Computed values

| compound | symmetry | method | remark | result |
|---|---|---|---|---|
| tetragonal Ac<sub>2</sub>La<sub>4</sub>O<sub>8</sub>IBr | I4/mmm | r²SCAN | - | m<sub>h</sub>* (harmonic average over directions) 1.760 mₑ; energy of mixing ΔE<sub>mix</sub> (reference states: AcLa<sub>2</sub>O<sub>4</sub>I and AcLa<sub>2</sub>O<sub>4</sub>Br, both in space group P4/mmm) 0.793 meV atom⁻¹ |
| monoclinic Mg<sub>2</sub>Ge<sub>3</sub>O<sub>8</sub> | C2/m | BLYP | - | m<sub>h</sub>* (harmonic average over directions) 2.795 mₑ |
| Mg2HgZnS4 | I-42m | WC | - | m<sub>h</sub>* (harmonic average over directions) 0.442 mₑ |
| orthorhombic Al<sub>2</sub>NP | Pmc2<sub>1</sub> | LDA | - | m<sub>h</sub>* (harmonic average over directions) 0.440 mₑ |
| As2OSeS | C2/m | SOGGA | - | m<sub>h</sub>* (harmonic average over directions) 0.606 mₑ |
| BSe | Fmm2 | v2-sregTM | - | m<sub>h</sub>* (harmonic average over directions) 0.725 mₑ |
| orthorhombic ordered CdSe<sub>0.25</sub>Te<sub>0.75</sub> | Amm2 | r²SCAN | - | m<sub>h</sub>* (harmonic average over directions) 0.218 mₑ; shear modulus (VRH average) 14.29 GPa; aggregate Young's modulus Y (VRH) 38.59 GPa; Poisson's ratio (Voigt–Reuss–Hill average) 0.350; isotropic aggregate V<sub>P</sub> 3.319 km s⁻¹; polycrystalline shear wave velocity 1.593 km s⁻¹ |
| orthorhombic SnPb<sub>3</sub>Se<sub>2</sub>Te<sub>2</sub> | Imm2 | r²SCAN | doubtful: the gap is so narrow that the bands may be inverted | m<sub>h</sub>* (harmonic average over directions) 0.090 mₑ |